hydroxylated m-HfO₂(001) at a bridging OH coverage of 7.6 nm⁻², C atom (in C5H5Mg; bonded to H, 2 C and Mg; one of 5 alike) of the adsorbed product of the step O-H* + MgCp2 → O-Mg(C5H5)* + CpH, areal coverage of 0.95 per square nanometer
functional: HSE06 ΔSCF on r2SCAN+rVV10 geometries
remark: its lab check passed, but had no case like this; the product may have lower forms
C 1s binding energy (referenced to the vacuum level of the adsorbate-free surface, calibrated to one measured line): 288.89 eV